compound; space group; method; density of states within about 0.2 eV of the Fermi level [states/eV per atom]
PdZn8; I4/mmm; r²SCAN+SOC; 0.210